DFT results

1. BaRuInGa2 (space group P4/mmm): r²SCAN minimum ruthenium–gallium bond distance d_min 2.43 Å, minimum ruthenium–indium bond distance d_min 2.57 Å, minimum barium–indium bond distance d_min 3.44 Å
2. TaCrAl (space group Amm2): r²SCAN Cr–Cr nearest-neighbor distance 2.34 Å, minimum chromium–aluminum bond distance d_min 2.43 Å, minimum tantalum–chromium bond distance d_min 2.84 Å, minimum tantalum–aluminum bond distance d_min 2.87 Å
3. CoLa6Ru2 (space group P21/c, #14): r²SCAN minimum lanthanum–ruthenium bond distance d_min 2.58 Å, minimum lanthanum–cobalt bond distance d_min 2.60 Å
4. Ge2Ru2Y3 (space group Pbcm, #57): r²SCAN minimum ruthenium–germanium bond distance d_min 2.50 Å, minimum yttrium–ruthenium bond distance d_min 2.85 Å
5. AuSiY (space group P63/mmc, #194): r²SCAN minimum gold–silicon bond distance d_min 2.45 Å, minimum yttrium–gold bond distance d_min 3.16 Å
6. Ba2Pt4GaSb3 (space group P-4m2): r²SCAN minimum platinum–gallium bond distance d_min 2.65 Å, minimum platinum–antimony bond distance d_min 2.65 Å, minimum barium–gallium bond distance d_min 3.54 Å
7. HgSb2Se2Cl2 (space group C2/m): r2SCAN+rVV10 minimum antimony–selenium bond distance d_min 2.65 Å, minimum antimony–chlorine bond distance d_min 2.82 Å, minimum mercury–antimony bond distance d_min 3.27 Å
8. Ga2NiPd4Zn (space group P4/mmm, #123): r²SCAN minimum nickel–palladium bond distance d_min 2.62 Å, minimum palladium–gallium bond distance d_min 2.62 Å, minimum palladium–zinc bond distance d_min 2.63 Å
9. Ba2CuNRu (space group P4/mmm, #123): r2SCAN+rVV10 minimum ruthenium–nitrogen bond distance d_min 1.89 Å, minimum barium–nitrogen bond distance d_min 2.84 Å, minimum barium–copper bond distance d_min 3.41 Å
10. CrK3Np3S8 (space group R-3m, #166): r2SCAN+rVV10 minimum chromium–sulfur bond distance d_min 2.53 Å, minimum neptunium–sulfur bond distance d_min 2.76 Å, minimum potassium–sulfur bond distance d_min 3.13 Å
11. CrFe14Si (space group Cmmm): r²SCAN Fe–Fe nearest-neighbor distance 2.45 Å, minimum chromium–iron bond distance d_min 2.48 Å, minimum iron–silicon bond distance d_min 2.48 Å
12. AsBi3Ga4 (space group R3m, #160): r2SCAN+rVV10 minimum gallium–arsenic bond distance d_min 2.45 Å, minimum gallium–bismuth bond distance d_min 2.69 Å